First-principles data

* monoclinic HfO2 (P21/c), H in an interstitial position paired with a substitutional Ca impurity at the Hf site (H_{i}–Ca_{Hf}), net spin 0 μB at charge +1 and 1 μB at charge 0, in a metastable form at charge 0: HSE06 (remark: one charge is never the lowest (negative U); the carrier changes its orbital on the way; one vibration describes it poorly; the host also self-traps holes; from an extrapolated curve; such barriers missed their lab check, and real ones can be far lower) Marcus activation energy for hole capture by the defect in charge state 0 0.41 eV
* non-crystalline Ga-Zn oxide of metal composition Ga:Zn = 5:1, 14 O atoms (those within 4 Å of the defect) at an O vacancy (charge +2; the missing O was bonded to 2 Ga and 2 Zn; nearest metals Ga at 2.2 Å, Ga at 2.4 Å, Zn at 2.5 Å, Zn at 2.8 Å and Ga at 3.4 Å): r2SCAN (remark: not checked against measurements; a learned potential made the glass; without the cell's charged background, about 0.2 eV higher per unit of positive charge) mean O 1s ΔBE (initial state, same atoms, defective minus defect-free) 0.46 eV